PBEsol on HSE06 geometries predicts that the Va_O-Li_Ga complex in monoclinic gallium oxide (charge -1, spin 1/2, on the O site with 3 Ga at a mean 1.91 Å and the Ga site with 6 O at a mean 2.00 Å, about C1 symmetry, nucleus: Ga with 3 O at 1.85 to 1.90 Å, with the most spin) (remark: this charge is never the stable one) has a quadrupole coupling eQVzz/h of ⁶⁹Ga of -13.8 MHz and a net spin on the atom (in its Voronoi cell) of 0.459 electrons. r²SCAN on HSE06 geometries predicts that Pd on Ga's site in wurtzite GaN [P63mc] (charge -1, spin 1, about Cs symmetry, nucleus: Ga with 4 N at 1.91 to 1.97 Å, 3.2 Å from the atom with the most spin, mean of 2 alike) has a quadrupole coupling eQVzz/h of ⁶⁹Ga of -11.9 MHz and a net spin on the atom (in its Voronoi cell) of 0.002 electrons.